## amorphous InGaZnO4 (cooled at 270 K/ps), O atom (bonded to 2 Ga and 1 Zn; 3.16 Å from the defect) at an O vacancy (charge 0; the missing O was bonded to 1 In and 3 Zn; nearest metals In at 1.4 Å, Zn at 1.7 Å, Zn at 2.1 Å, Zn at 2.4 Å and Ga at 3.7 Å)
LAK on r2SCAN geometries results
remark: such values missed their lab check; a learned potential made the glass; the sign means little, as η is near 1
quadrupole coupling C_Q of ¹⁷O: -2.34 MHz

## In2O3 (amorphous), O atom (bonded to 4 In; 3.62 Å from the defect) at interstitial H (charge +1; as a hydroxyl; nearest metals In at 2.6 Å, In at 2.6 Å, In at 2.8 Å, In at 2.8 Å and In at 3.5 Å)
r2SCAN results
remark: such values missed their lab check; a learned potential made the glass
quadrupole coupling C_Q of ¹⁷O: 2.20 MHz
field-gradient asymmetry η: 0.44

## amorphous InZnO_x (In/Zn = 2/1), O atom (neighbours Zn at 1.93 Å (which has 4 O), In at 2.18 Å (5 O), In at 2.22 Å (5 O), In at 2.44 Å (6 O); 2.55 Å from the defect) at interstitial H (charge -1; as H on metal; nearest metals In at 1.9 Å, In at 2.1 Å, In at 3.6 Å, In at 3.7 Å and In at 3.8 Å)
HSE06 on r2SCAN geometries results
remark: such values missed their lab check; a learned potential made the glass; usually not the lowest form at this charge
quadrupole coupling C_Q of ¹⁷O: -3.14 MHz
field-gradient asymmetry η: 0.80

## amorphous InGaO_x (In/Ga = 1/1), O atom (of a hydroxyl; neighbours In at 2.13 Å (which has 6 O), In at 2.13 Å (5 O); H at 0.982 Å; 0.98 Å from the defect) at interstitial H (charge +1; as a hydroxyl; nearest metals Ga at 2.4 Å, In at 2.7 Å, In at 2.8 Å, Ga at 3.1 Å and Ga at 3.3 Å)
LAK on r2SCAN geometries results
remark: such values missed their lab check; a learned potential made the glass
quadrupole coupling C_Q of ¹⁷O: 6.67 MHz
field-gradient asymmetry η: 0.80